Simulation summary

rock-salt LaTe, (111) biaxial strain, ε = -3%; PBEsol; basal-plane ρλ 14.50 10⁻¹⁶ Ω m²; ρλ figure of merit for c-axis transport 14.01 10⁻¹⁶ Ω m²; E<sub>strained</sub> − E<sub>unstrained</sub> 6.807 meV atom⁻¹; average in-plane stress (σ<sub>xx</sub> + σ<sub>yy</sub>)/2 (tensile > 0) -1.183 GPa
hexagonal WC, (0001) biaxial strain, ε = +2%; PBE; basal-plane ρλ 22.38 10⁻¹⁶ Ω m²; ρλ figure of merit for c-axis transport 34.02 10⁻¹⁶ Ω m²; E<sub>strained</sub> − E<sub>unstrained</sub> 21.66 meV atom⁻¹; average in-plane stress (σ<sub>xx</sub> + σ<sub>yy</sub>)/2 (tensile > 0) 15.86 GPa
D022 TiAl3 (space group I4/mmm), +1.6% uniaxial strain along [001]; r2SCAN; basal-plane ρλ 14.02 10⁻¹⁶ Ω m²; ρλ figure of merit for c-axis transport 15.74 10⁻¹⁶ Ω m²; E<sub>strained</sub> − E<sub>unstrained</sub> 2.833 meV atom⁻¹; σ (uniaxial, tension positive) 3.524 GPa
hexagonal YSi<sub>2</sub>; PBEsol; basal-plane ρλ 6.716 10⁻¹⁶ Ω m²; ρλ figure of merit for c-axis transport 11.15 10⁻¹⁶ Ω m²